When a Ga atom (bonded to 4 O; 3.99 Å from the defect) at an O vacancy holding two H (charge +2; as one H on metal and a hydroxyl; the missing O was bonded to 1 Ga and 2 Zn; nearest metals Ga at 1.8 Å, Zn at 2.5 Å, Zn at 2.8 Å, In at 3.1 Å and Ga at 3.7 Å) in low-density a-InGaZnO4 (ρ = 4.75 g/cm³) is calculated with LAK on r²SCAN geometries (remark: such values missed their lab check; a learned potential made the glass), the quadrupole coupling C_Q of ⁷¹Ga is 12.5 MHz.